Compound & Space group & System & Functional & net spin moment [μB/atom] \\
\hline
orthorhombic FeCo$_4$ (001) surface & Immm & 18.9 Å film & PBE & 1.9 \\
trigonal MnFeTe$_2$ & P-3m1 & - & PBEsol & 1.2 \\
monoclinic FeNi$_2$B$_3$ & C2/m & - & LDA & 0.1 \\
MgO & - & (001) film, about 10 Å thick, with Ni for the outermost Mg & WC & 0.4 \\